Formula  System  Theory  Remark  Result
a 5-atom Ru cluster on α-cristobalite SiO2(101) with 4.9 NH2 per nm²  lowest form found, unreacted with the surface  rev-vdW-DF2  the same calculation in r2SCAN+rVV10 missed its lab check; may include a change of the surface itself; an atom lies within the surface; includes the cost of raising sunken adatoms to the surface; the surface is metastable, as it has a lower form  per-atom dissociation energy of the supported cluster into isolated adatoms 1.65 eV; detachment energy of one atom to an isolated adatom 2.86 eV
Ru2 supported on H-capped Si(111), with a single H atom per top-layer Si atom  most stable structure found, including reactions with the surface  HSE06+D3(BJ)//r²SCAN+rVV10  the same calculation in r2SCAN+rVV10 missed its lab check; it reacts with the surface, and a lower structure may well be missing  per-atom dissociation energy of the supported cluster into isolated adatoms 0.52 eV; mean adsorption energy per atom relative to free atoms (positive = exothermic) 4.07 eV
a 3-atom In cluster on bare TiN(111), ending in Ti  lowest form found, unreacted with the surface  r²SCAN+rVV10  this method missed its lab check; the slab's magnetism may be an artefact  per-atom dissociation energy of the supported cluster into isolated adatoms 0.20 eV; mean adsorption energy per atom relative to free atoms (positive = exothermic) 3.47 eV
6-atom bismuth nucleus on the clean α-Al₂O₃(0001) surface  minimum-energy configuration found, non-reacted with the surface  DFT-PBEsol  the same calculation in r2SCAN+rVV10 missed its lab check  per-atom dissociation energy of the supported cluster into isolated adatoms 1.60 eV; detachment energy of one atom to an isolated adatom 2.04 eV; mean adsorption energy per atom relative to free atoms (positive = exothermic) 2.60 eV; dissociation energy into adsorbed 4-atom and 2-atom clusters 0.90 eV; dissociation energy into adsorbed 3-atom and 3-atom clusters 1.27 eV
Ti4 cluster on freestanding monolayer MoS₂ with one in 16 top S atoms missing  minimum-energy configuration found, non-reacted with the surface  rev-vdW-DF2  the same calculation in r2SCAN+rVV10 missed its lab check; each separated part has a vacancy of its own; rests on an intact structure that is metastable against reacting with the surface; the flat form isn't level  per-atom dissociation energy of the supported cluster into isolated adatoms -1.19 eV; detachment energy of one atom to an isolated adatom -0.79 eV; dissociation energy into adsorbed 2-atom and 2-atom clusters -0.40 eV
Ru(0001)-supported Co4 cluster  minimum-energy configuration found, non-reacted with the surface  r²SCAN+rVV10  this method missed its lab check; the program warned about an electronic state  per-atom dissociation energy of the supported cluster into isolated adatoms 0.32 eV; detachment energy of one atom to an isolated adatom 0.50 eV; mean adsorption energy per atom relative to free atoms (positive = exothermic) 4.34 eV; dissociation energy into adsorbed 2-atom and 2-atom clusters 0.87 eV
W(110)-supported Pd2 cluster  minimum-energy configuration found, non-reacted with the surface  DFT-PBEsol  the same calculation in r2SCAN+rVV10 missed its lab check  per-atom dissociation energy of the supported cluster into isolated adatoms 0.05 eV; detachment energy of one atom to an isolated adatom 0.11 eV; E_f/atom, referenced to the bulk metal -0.64 eV; mean adsorption energy per atom relative to free atoms (positive = exothermic) 5.08 eV
Co_3 on 2D hexagonal BN (monolayer)  minimum-energy configuration found, non-reacted with the surface  DFT-PBEsol  the same calculation in r2SCAN+rVV10 missed its lab check  per-atom dissociation energy of the supported cluster into isolated adatoms 1.63 eV; detachment energy of one atom to an isolated adatom 2.36 eV; E_f/atom, referenced to the bulk metal 3.29 eV; mean adsorption energy per atom relative to free atoms (positive = exothermic) 2.53 eV
2-atom nickel nucleus on clean θ-TaN(0001) (Ta-terminated)  minimum-energy configuration found, non-reacted with the surface  RPBE  the same calculation in r2SCAN+rVV10 missed its lab check  per-atom dissociation energy of the supported cluster into isolated adatoms -0.02 eV; detachment energy of one atom to an isolated adatom -0.04 eV; E_f/atom, referenced to the bulk metal -0.41 eV; mean adsorption energy per atom relative to free atoms (positive = exothermic) 4.54 eV